First-principles data

Calculations on the neutral fluorine vacancy (V_{F}) in cubic mercury(II) fluoride with r²SCAN+rVV10 yield a change of the net moment by a vacancy of 0.00 μB. Calculations on Ba4HfTi3O12 (space group #107) with HSE06 yield a magnetic moment of 0.00 μB/atom.